Computed values

Within RPBE on r²SCAN geometries, vacancy-assisted palladium migration in Al3Sc (space group Pm-3m) (substituting for Al, as a complex with a vacant Al site) (remark: the same calculation in r2SCAN missed its lab check) is found to have a Q at fixed vacancy concentration of 1.25 eV.